Computed values

Cs4SeS5 (Cm) | r²SCAN | Cs-site bond distance averaged over the first neighbor shell 3.826 Å